HSE06 gives KNaHg₂Br₆ [R-3, #148] a ΔH_f of -1.09 eV atom⁻¹. HSE06 gives LN-type ZnSnO₃ (remark: doubtful) a hole eff. mass (directional harmonic avg.) of 2.407 m₀. PBEsol predicts that a neutral V_Ge center (site 3 of 3) in Ge₅Se₆ [C2/m, #12] (supercell size: 33 atoms) has a mean radial shift ⟨Δr⟩ of the defect's first neighbours (negative if inward) of 0.032 Å and a maximum host-atom displacement of 0.137 Å. HISS gives the (110) surface of V3SiC [Cmcm] (11.5 Å film) a calculated band-gap energy of 0.00 eV. HSE06 predicts that the (010) surface of Mg3SSe2 [Cc] (6.2 Å film) has a valence band maximum below the vacuum level of 6.53 eV. r2SCAN gives a S_Te center in moncheite (PtTe₂) (substitution level 1/18) a lattice constant a of 4.018 Å, a c lattice constant of 5.571 Å, an avg. dopant–NN distance (3 neighbors) of 2.497 Å and a change in average atomic volume of -0.808 %. r2SCAN predicts that ordered AlP₀.₆As₀.₄ [Cm, #8] has a volume of 21.4 Å^3/atom. mBEEF predicts that AgHg₂InSe₂S₂ [Fmm2, #42] has a volume of 27.3 Å^3/atom. LDA predicts that Nb substituting for Ti in TiCo2NiSi5 [P3m1] (1 in 4) has a N(E) within ~0.4 eV of E_F of 0.404 states/eV per atom. PBEsol predicts that a (110)-oriented film of CoTi₂Se₄ (slab thickness of about 10 Å) has a lattice constant a of 5.999 Å, a b-axis length of 6.683 Å, an average nearest-neighbor distance ⟨d_NN⟩ of 2.396 Å and a separation of the outermost nuclei along the surface normal of 9.347 Å. HISS gives Mg₂CdZnSe₄ [Cm, #8] a calculated band-gap energy of 3.01 eV. r2SCAN predicts that a Zn_Al center (next to 4 Sb) in GaAl₂PSb₂ [P3m1, #156] (substitution level 1/18) has a lattice constant a of 4.192 Å, a c lattice constant of 10.34 Å, an avg. dopant–NN distance (4 neighbors) of 2.582 Å and a change in average atomic volume of -0.438 %.